First-principles data

At the r2SCAN level, hexagonal SnHf4C2P (space group P-6m2) shows a plasma energy of 3.30 eV, a square root of the mean-square Fermi velocity of 5.60 ×10⁵ m/s, an interconnect figure of merit ρλ of 26.4 ×10⁻¹⁶ Ω m², a minimum plasma frequency of 1.80 eV, a ħω_p (max) of 3.83 eV and a resistivity × MFP along the best axis of 20.3 ×10⁻¹⁶ Ω m².
According to r2SCAN, Y2Zn15Ga2 (space group R-3m) has a bulk modulus B0 of 93 GPa.
According to r2SCAN+rVV10, orthorhombic AgLaBaSeS2 (space group Cmcm) has an average electron effective mass of 0.90 m0.
According to r2SCAN+U+rVV10, rhombohedral MnCs4Sb2Br12 (space group R-3m) has an average electron effective mass of 0.49 m0.
At the r2SCAN+rVV10 level, rhombohedral TmKSe2 (space group R-3m) shows a ΔE(VB1–VB2) of 0.00 eV.
At the r2SCAN level, Hf2FeIr (space group Fm-3m) shows a Hf-site μ_spin magnitude (incl. SOC) of 0.21 Bohr magnetons, a Fe-site μ_spin magnitude (incl. SOC) of 1.77 Bohr magnetons, an Ir-site μ_spin magnitude (incl. SOC) of 0.15 Bohr magnetons and a total spin magnetic moment with spin-orbit coupling of 1.02 μB per formula unit.
According to r2SCAN, tetragonal FeVTa6 (space group I4/mmm) has a bulk modulus B0 of 186 GPa.
According to r2SCAN, CaCuAsO4 (space group Imma) has a computed bandgap of 1.81 eV.
At the r2SCAN level, orthorhombic MoYN2 (space group Pnma) shows an absorption cross section per unit volume of a small sphere in water from 400 to 700 nm of 8.3 μm²/μm³ and an absorption cross section per unit volume of a small sphere in water from 700 to 1350 nm of 4.6 μm²/μm³.
According to r2SCAN, monoclinic Ru5Mn2Cr (space group Cm) has an elastic modulus c44 of 128 GPa, an elastic modulus c55 of 89.5 GPa, an elastic modulus c66 of 98.8 GPa, an elastic modulus c15 of 0.1 GPa, an elastic modulus c25 of 2.7 GPa and an elastic modulus c35 of -4.1 GPa.
At the r2SCAN+rVV10 level, monoclinic ZrTl2Br4Cl2 (space group C2/m) shows a mean Tl Bader volume of 31.2 Å³, a mean Zr Bader volume of 12.1 Å³, a mean Br Bader volume of 34.2 Å³ and a mean Cl Bader volume of 29.5 Å³.
According to r2SCAN, orthorhombic ScCmO3 (space group Pnma) has a nearest-neighbour bond length d(Sc–O) of 2.09 Å and a nearest-neighbour distance d(Cm–O) of 2.31 Å.